At the DFT (r2SCAN) level, cleavage fracture on a (001) plane decorated with In_Si substitutional defects in molybdenum silicide (MoSi2) in I4/mmm, No. 139 (C11b structure, 2.44 In per nm² or 1 per 4 primitive cells of the plane, charge-neutral cell, cleaved between atomic planes 1.33 Å apart, Si-terminated on both sides) shows a traction at a rigid opening displacement of 0.25 Å of 22.5 GPa, a traction at a rigid opening displacement of 0.45 Å of 28.8 GPa, a traction at a rigid opening displacement of 0.61 Å of 29.9 GPa, a traction at a rigid opening displacement of 0.65 Å of 29.9 GPa, a traction at a rigid opening displacement of 0.9 Å of 27.2 GPa and a traction at a rigid opening displacement of 1.4 Å of 16.3 GPa.